DFT results

compound & space group & system & functional & remark & result \\
\hline
WSi2 & I4/mmm & tantalum hopping between interstitial positions & PBEsol on r²SCAN geometries & not checked against measurements; may not be converged with the cell's size & solution energy at the highest saddle (against bulk Ta) 9.85 eV \\
AlN & P63mc & wurtzite structure, in biaxial tension in (10-10), equal strains in the plane, free along its normal & r2SCAN & - & stiffness of the softest long-wavelength acoustic wave (at 14% biaxial strain) 49.7 GPa \\
polar Pca2₁ ZrO2 containing Yb on 18.8% of cation sites together with compensating O-site vacancies on 4.69% of O sites & - & cell and ions relaxed to zero stress, single Zr26Yb6O61 SQS cell, single-domain state, 1 along the long axis, 3 along P measured from the fluorite phase & r2SCAN & not checked against measurements; the polar phase is strongly distorted & piezoelectric constant d31 2.5 pm/V; piezoelectric constant d32 -3.3 pm/V; piezoelectric constant d15 2.8 pm/V; piezoelectric constant d24 8.9 pm/V \\
melt-quenched amorphous InGaZnO4 (quench rate 270 K/ps) & - & Zn atom (bonded to 3 O; to 4 O without the defect; 2.54 Å from the defect) at an O vacancy holding one H (charge +1; as H on metal; the missing O was bonded to 1 In, 1 Ga and 2 Zn; nearest metals Ga at 1.9 Å, Zn at 2.4 Å, Zn at 2.5 Å, In at 2.8 Å and Ga at 3.3 Å) & HSE06 on r²SCAN geometries & such values missed their lab check; a learned potential made the glass & quadrupole coupling C_Q of ⁶⁷Zn 56.5 MHz \\
W(C2H4)Cl4 on W(110) & - & - & rev-vdW-DF2 & some starts fell apart, so it may be short-lived & net Bader charge on the adsorbate -1.96 e; work function change on adsorption (one adsorbate per 1.14 nm²) 0.30 eV; highest harmonic wavenumber of the adsorbate 2990 cm-1 \\
single gas-phase pair of neutral Al and Ba atoms & - & interaction energy as a fraction of the bare internuclear repulsion, lowest state identified & scalar-relativistic r²SCAN & not checked against measurements & screening function (0.6 Å apart) 0.0452; screening function (0.7 Å apart) 0.0321; screening function (0.8 Å apart) 0.0230; screening function (0.9 Å apart) 0.0170; screening function (1 Å apart) 0.0132; screening function (1.1 Å apart) 0.0104 \\
NH3 on pristine β-Mo2N-type tetragonal W2N(001) & - & molecular adsorption, coverage 0.68 nm⁻² & rev-vdW-DF2 & the same calculation in r2SCAN+rVV10 missed its lab check; the surface is metastable, as it has a lower form & adsorption energy (negative if bound) -1.47 eV \\
a 6-atom Cu cluster on Cu(111) & - & unreacted with the surface & r²SCAN+rVV10 & this method missed its lab check & energy of the heaped or upright form less the flat-lying form 0.43 eV \\
the gas-phase oxidative addition W(CO)5 + CH3OH → WH(CH3O)(CO)5 & - & - & ωB97X-D3(BJ) & - & O-H distance (broken bond, in the product) 2.58 Å; O-H Mayer bond order (broken bond, in the product) 0.00; W-O distance (new bond in the product) 2.03 Å; W-O Mayer bond order (new bond in the product) 0.79; W-H distance (new bond in the product) 1.77 Å; W-H Mayer bond order (new bond in the product) 0.69 \\
adsorbate-free Mo (110) facet & - & intact adsorbed SiMe3(NMe2), surface coverage 0.89 nm⁻² & r²SCAN on r²SCAN+rVV10 geometries & at best metastable, as a reacted form is lower & work function with the adsorbate 3.24 eV \\
diamond cubic Si & - & substitutional aluminum, lowest-energy configuration for each charge state & HSE06 & - & relaxation volume (charge -1, Fermi level at the valence band top) 5.4 Å³; relaxation volume (charge -1, Fermi level at the conduction band bottom) 8.3 Å³; slope of the formation energy with tensile biaxial strain in the (001) plane (charge -1, Fermi level at the valence band top) -42 meV/%; slope of the formation energy with tensile strain under uniaxial stress along [110] (charge -1, Fermi level at the valence band top) -20 meV/% \\
gaseous SnCl3(OMe)⁻ & - & doublet, anion of: trichloro(methoxo)tin & ωB97X-D3(BJ) & - & highest Hirshfeld spin population on one Cl atom 0.21; Hirshfeld spin population on the methoxo ligand 0.04 \\
reaction Co(iPr-amd)* → Co* + iPr-amd* on Co(0001) & - & iPr-amd: N,N'-diisopropylacetamidinate & rev-vdW-DF2 & - & Co-N distance in the transition state (breaking bond) 2.61 Å; magnitude of the transition state's imaginary frequency (rigid slab) 32 cm-1; net Bader charge on the adsorbate in the transition state -0.37 e; zero-point correction to the forward barrier -0.03 eV \\
a shorted capacitor of wurtzite Al0.75Y0.25N (0001) between Cu(111) electrodes & - & 8 cation planes thick, ordered alloy with zigzag chains of the rarer cation, fcc Cu strained to fit the film, abrupt single-domain model, planes counted from the interface that the polarization points away from & r²SCAN+rVV10 & not checked against measurements & out-of-plane polar cation-anion offset in cation plane 1 0.57 Å; out-of-plane polar cation-anion offset in cation plane 2 0.57 Å; out-of-plane polar cation-anion offset in cation plane 3 0.57 Å; out-of-plane polar cation-anion offset in cation plane 4 0.57 Å; out-of-plane polar cation-anion offset in cation plane 5 0.57 Å; out-of-plane polar cation-anion offset in cation plane 6 0.57 Å \\
C2H6* dissociation to C2H5* + H* at the (10-11) surface of ruthenium & - & - & r²SCAN+rVV10//rev-vdW-DF2 & not checked against measurements & reaction energy (each species adsorbed separately) -0.65 eV \\
Al3Sc & Pm-3m & randomly placed Al atoms on Sc sites, 5.8 per 100 lattice sites, or 23% of the Sc sites, atoms at rest, averaged over directions & LDA + Kubo-Greenwood on PBEsol geometries & not checked against measurements & residual resistivity 45.6 μΩ cm; residual resistivity per defect concentration 7.9 μΩ cm per % of sites \\
a free-standing (111) film of 5 cation layers cut from cubic (fluorite, Fm-3m) CeO2 & - & with 7 H2O taken up on each face per 51 Å² cell & PBEsol on r²SCAN+rVV10 geometries & not checked against measurements; some molecules are loosely bound and turn easily; sensitive to the arrangement of H & magnitude of the difference between its faces' vacuum levels 0.00 eV \\
a-SiO2 (4.1 OH/nm²) & - & reaction [C2H3O2]* + RuCp2 → C5H5* + [C2H3O2]Ru(C5H5) (RuCp2 = bis(cyclopentadienyl)ruthenium) at a full inhibitor layer of acetic acid (bound by AcOH + OH* → C2H3O2* + H2O; 3.4 per nm²), 10 Pa gas pressure, 1.45 nm² cell & transition-state theory on rev-vdW-DF2//r²SCAN+rVV10 & not checked against measurements; from a constrained structure, not a true saddle; one patch of a glass that a learned potential made; the separated products may be too high; the slab has a lower form; with estimated vibrations & log10 of the net rate per site in s⁻¹, ignoring competing reactions (150 °C) -39.4; log10 of the net rate per site in s⁻¹, ignoring competing reactions (250 °C) -32.0; log10 of the net rate per site in s⁻¹, ignoring competing reactions (350 °C) -27.0 \\
HfO2 with the monoclinic P21/c structure, Mg acceptors on 3.12% of the cation sublattice, O-site vacancies (1.56%) providing charge compensation & - & epitaxially strained to the (001) plane of the polar phase at -3% biaxial strain, in its own lowest-energy orientation, single Hf31MgO63 SQS & HSE06 on r²SCAN+rVV10 geometries & not checked against measurements & energy relative to the polar Pca21 film -54.5 meV per formula unit \\
Si0.5Ge0.5(100)(2×1) at 1 ML Cl coverage (one Cl on each dimer atom) & - & Si2H6 adsorbed, A = 1.22 nm² per cell & optB88-vdW//r²SCAN+rVV10 & not checked against measurements; a lower, reacted state exists; one random arrangement of the alloy & molecular adsorption energy (negative if bound) -0.33 eV \\
amorphous indium zinc oxide with an atomic In:Zn ratio of 5:1 & - & O atom (bonded to 3 In; 1.53 Å from the defect) at interstitial H (charge -1; as a hydroxyl; nearest metals In at 2.5 Å, In at 2.6 Å, In at 2.6 Å, In at 2.7 Å and In at 3.0 Å) & HSE06 on r²SCAN geometries & such values missed their lab check; a learned potential made the glass; it may ionize in a larger cell; metals trap two of the electrons, and in HSE06 such forms are almost never as stable as charge +1; includes a lasting rearrangement of the glass & quadrupole coupling C_Q of ¹⁷O 3.34 MHz \\
BaOs4Sb12 & Im-3 & geometry optimized at the r²SCAN level & LAK & - & ballistic conductance per area (across the (001) plane) 0.217 ×10¹⁵ S/m²; ballistic conductance per area (across the (110) plane) 0.226 ×10¹⁵ S/m²; ballistic conductance per area (across the (111) plane) 0.230 ×10¹⁵ S/m² \\
hydroxylated monoclinic HfO2(-111) surface (2.3 terminal OH/nm², 2.3 bridging OH/nm²) & - & C atom (bonded to 3 H and Ga; C-Ga 1.97 Å) of intact adsorbed GaMe3, surface coverage 0.76 nm⁻² & PBEsol ΔSCF on r²SCAN+rVV10 geometries & not checked against measurements & core-level C 1s binding-energy shift (relative to C bonded to 3 H and Ga in gaseous GaMe3) -1.28 eV \\
gas-phase reaction Ir(MeCp)(C2H4)2 → Ir(C2H4)2 + MeCp & - & - & a collision-limit estimate on r²SCAN-D4//PBE0-D3(BJ) & not checked against measurements & log10 of an upper bound on the high-pressure rate constant in s⁻¹ (200 °C) -15.7; log10 of an upper bound on the high-pressure rate constant in s⁻¹ (300 °C) -9.3; log10 of an upper bound on the high-pressure rate constant in s⁻¹ (400 °C) -4.9 \\
gas-phase reaction FeCpMe(CO)2 → FeCp(CO)2 + Me & - & - & a collision-limit estimate on r²SCAN-D4//PBE0-D3(BJ) & not checked against measurements & log10 of an upper bound on the high-pressure rate constant in s⁻¹ (200 °C) -0.2; log10 of an upper bound on the high-pressure rate constant in s⁻¹ (300 °C) 3.1; log10 of an upper bound on the high-pressure rate constant in s⁻¹ (400 °C) 5.5 \\
dissociation of adsorbed CH3C(CH2)NC(CH3)NC(CH2)CH3 into adsorbed CH3C(CH2)NC(CH3)NC(CH2)CH2 and an adsorbed H atom on Ni-terminated δ-Ni2Si(100) (axes b < a < c) & - & - & RPBE//rev-vdW-DF2 & not checked against measurements & reaction energy (each species adsorbed separately) 0.41 eV \\
gaseous TaI⁺ & - & quartet, cation of: tantalum monoiodide & B2GP-PLYP-D3(BJ)//ωB97X-D3(BJ) & the doublet is spin-contaminated, so the true gap may differ much & electronic energy of the doublet relative to the quartet 0.33 eV \\
the aqueous equilibrium [La(H2PO4)(H2O)8]²⁺ ⇌ [La(HPO4)(H2O)8]⁺ + H⁺ & - & ligand, in any protonation state: phosphate & ωB97M-V/C-PCM//B3LYP-D4 with no outer waters and a literature proton hydration energy & the same calculation in ωB97M-V/SMD missed its lab check & pKa at 25 °C 3.9 \\
wurtzite GaN & P63mc & Co on Ga's site & HSE06 & a charge may not be stable; this method missed its lab check & highest stable charge 1 e \\
gas-phase dissociation Ni(C2Me2)(CO)3 → Ni(C2Me2)(CO)2 + CO & - & C2Me2: 2-butyne & ωB97M-V//ωB97X-D3(BJ) & not checked against measurements & bond dissociation energy at 0 K 0.33 eV \\
F⁺ fragment ion production via e⁻ + SiF4(NH3) → SiF3(NH3) + F⁺ + 2e⁻ in the gas phase & - & - & CCSD(T)//ωB97X-D3(BJ) & not checked against measurements & thermochemical threshold energy at 0 K 24.28 eV \\
amorphous indium gallium oxide with an atomic In:Ga ratio of 2:1 & - & Ga atom (bonded to 5 O; 3.67 Å from the defect) at an O vacancy holding two H (charge 0; as two H on metals; the missing O was bonded to 3 In and 1 Ga; nearest metals Ga at 1.9 Å, In at 2.2 Å, In at 2.3 Å, In at 2.5 Å and In at 3.4 Å) & r2SCAN & not checked against measurements; a learned potential made the glass; with the core hole its sign may differ & initial-state Ga 1s binding-energy shift (relative to its element's mean in the defect-free film) -0.31 eV; initial-state Ga 1s binding-energy shift (relative to the same atom without the defect) -0.10 eV \\